Computed values

formula	symmetry	case	theory	result
MgPdC	C2/m	-	DFT (r2SCAN)	net magnetic moment μ 0.0 μB per atom
MgZr8Pb3C6	P63/mcm	-	DFT (r2SCAN)	atomic volume 17 A^3/atom
V5As2Se4	Pnnm	-	r2SCAN+rVV10	ρ_calc 6.06 g/cc; cohesive energy 4.67 eV atom⁻¹; electronic density of states at the Fermi level N(EF) 0.356 per eV per atom
Ba3Mg2In3(130) surface	Cmcm	-	DFT (r2SCAN)	electron work function 2.7 eV
MoCoPt2	Cmcm	-	DFT (r2SCAN)	theoretical Eg 0.0 eV
CrNb5O4	P4/mmm	double counting: following, bands: pbesol, kelvin: 600	PBEsol+DMFT at 600 K	magnetic-ion contribution to the states at the poorer edge of the DMFT gap (0 if there is no gap or a wide band sets it) 0.00 %
Sr3Tm2Si5	P21/m	-	DFT (r2SCAN)	atomic volume 24 A^3/atom
Co3Ni3C	P-3m1	-	DFT (PBEsol)	formation energy per atom 0.1 eV atom⁻¹
AuIrSe4	P2/m	no spin	r2SCAN+rVV10	ρ_calc 9.07 g/cc; cohesive energy 3.99 eV atom⁻¹
TiAgAu2P5	P21/m	-	r2SCAN+rVV10	ρ_calc 7.04 g/cc; energy relative to competing phases 215 meV per atom; cohesive energy 3.89 eV atom⁻¹; electronic density of states at the Fermi level N(EF) 0.28 per eV per atom
Ru2VO4F2	C2/m	-	r2SCAN+U	maximum local moment m_max 2.19 μ_B; magnetic polarization J 0.00 T; Fermi-level spin polarization magnitude 0.00 %; E(lowest non-FM order) − E(FM) -18 meV per magnetic atom
ScGaHfO5	P-1	-	DFT (r2SCAN)	net magnetic moment μ 0.0 μB per atom